First-principles data

We ran r2SCAN on a neutral Si vacancy in Ni3ZnSi2 (P6/mmm) (36-atom cell) and found that its density of states within about 0.4 eV of the Fermi level is 0.419 states/eV per atom.

We ran PBEsol on Pt2Ge (I4/mmm) and found that its density of states within about 0.4 eV of the Fermi level is 0.282 states/eV per atom.

We ran PBEsol on Fe4PtPd3 intermetallic (Pmma) and found that its density of states within about 0.4 eV of the Fermi level is 0.794 states/eV per atom, its spin polarisation near the Fermi level is -51.58 % and its largest spin moment on one atom is 2.924 μB.

We ran HSEsol on a neutral Au vacancy in Mg3Y3Au2Cu intermetallic (P31m) (27-atom supercell) and found that its density of states within about 0.4 eV of the Fermi level is 0.625 states/eV per atom.

We ran optB88-vdW on HfZrSe2Te2 (P-3m1) and found that its density of states within about 0.4 eV of the Fermi level is 0.223 states/eV per atom.

When I substituting for Se in Cu5Se2O (P21/m) (1 in 8) is calculated with PBEsol, the density of states within about 0.4 eV of the Fermi level is 0.344 states/eV per atom.

We ran SOGGA on neutral antisite Ni on the Si sublattice (next to 8 Co and 2 Ni) in Co3NiSi2 (cobalt nickel silicide) (Pmn2_1) (24-atom supercell) and found that its density of states within about 0.4 eV of the Fermi level is 0.968 states/eV per atom, its spin polarisation near the Fermi level is -30.21 %, its net spin moment of the cell is 8.916 μB and its largest spin moment on one atom is 0.869 μB.

When an In-for-Pd substitution (site 1 of 4) in Pd9CuSn2 intermetallic (P4/mmm) (1 out of 18) is calculated with HISS, the density of states within about 0.4 eV of the Fermi level is 0.287 states/eV per atom.

We ran LDA on Sc3Pd2Al2Ga2 intermetallic (Pm) and found that its density of states within about 0.4 eV of the Fermi level is 0.596 states/eV per atom.

When Ta2W4PS9Se2 (P1) (pair in the middle configuration) is calculated with r2SCAN, the density of states within about 0.4 eV of the Fermi level is 0.388 states/eV per atom.

We ran PBEsol on Ta3Ru2Al (P4/mmm) and found that its density of states within about 0.4 eV of the Fermi level is 0.735 states/eV per atom.

We ran HSE06 on MnPd7 (Fm-3m) (remark: not the ground state) and found that its density of states within about 0.4 eV of the Fermi level is 0.512 states/eV per atom, its spin polarisation near the Fermi level is -65.22 % and its largest spin moment on one atom is 4.511 μB.

We ran PBEsol on neutral antisite Pd on the Fe sublattice (site 4 of 4) in Fe15Pd intermetallic (Pm-3m) (32-atom supercell) and found that its density of states within about 0.4 eV of the Fermi level is 0.975 states/eV per atom, its spin polarisation near the Fermi level is 6.76 %, its net spin moment of the cell is 69.48 μB and its largest spin moment on one atom is 2.430 μB.

We ran EV93 on a neutral Cu vacancy in MgSc4Ir2Cu intermetallic (R-3m) (32-atom supercell) and found that its density of states within about 0.4 eV of the Fermi level is 0.695 states/eV per atom.

When a neutral Nb vacancy in NbNiSi (niobium nickel silicide) (Imma) (36-atom supercell) is calculated with LDA, the density of states within about 0.4 eV of the Fermi level is 0.672 states/eV per atom.

We ran rSCAN on a neutral Mo vacancy in ordered TaW0.5Mo0.5 (F-43m) (32-atom supercell) and found that its density of states within about 0.4 eV of the Fermi level is 0.784 states/eV per atom.

When Sr4Zn3Ga intermetallic (Pmm2) is calculated with MS1, the density of states within about 0.4 eV of the Fermi level is 0.781 states/eV per atom.

We ran r2SCAN+rVV10 on WV3SeTe7 (R3m) and found that its density of states within about 0.4 eV of the Fermi level is 0.274 states/eV per atom, its spin polarisation near the Fermi level is 32.26 % and its largest spin moment on one atom is 1.256 μB.

We ran r2SCAN on a Mo-for-Al substitution in L10 TiAl (1 out of 16) and found that its density of states within about 0.4 eV of the Fermi level is 0.801 states/eV per atom.

When neutral antisite Zr on the Mo sublattice in C15 ZrMo2 (Fd-3m) (24-atom supercell) is calculated with LAK, the density of states within about 0.4 eV of the Fermi level is 0.649 states/eV per atom.

We ran HSE06 on a neutral Ti vacancy in Ti2TaMo6 (C2/m) (27-atom cell) and found that its density of states within about 0.4 eV of the Fermi level is 0.624 states/eV per atom.

We ran WC on SrPdAg (Imma) and found that its density of states within about 0.4 eV of the Fermi level is 0.320 states/eV per atom.

We ran HLE17 on neutral antisite Au on the La sublattice in La2Pd3AuGa4 intermetallic (P-4m2) (30-atom supercell) and found that its density of states within about 0.4 eV of the Fermi level is 1.124 states/eV per atom.

We ran rev-vdW-DF2 on Ta3WSeTe7 (Cm) (remark: doubtful: the cell's symmetry or starting geometry may have kept it from a lower structure) and found that its density of states within about 0.4 eV of the Fermi level is 0.603 states/eV per atom.